Calculated properties

SiF2I adsorbed on Si-terminated HfSi(210) (axes b < c < a) by rev-vdW-DF2 (remark: this method missed its lab check) => formation energy w.r.t. HF(g) + SiH₄(g) + HI(g) + H₂(g) -4.85 eV
amorphous SiO₂ surface carrying 4.1 × 10¹⁴ OH/cm², band of the O-H stretch of hydrogen-bonded OH bonded to Mo and Si (one mode per cell) at the reacting site before the step O-H* + O-MoOCl3* → (O)2MoOCl2* + HCl (earlier: MoOCl4 binds at O-H and loses Cl as HCl), 1.5 nm² surface cell by PBEsol (remark: such values missed their lab check in r2SCAN+rVV10; one small patch, and a learned potential made the glass) => harmonic vibrational frequency 3299 cm⁻¹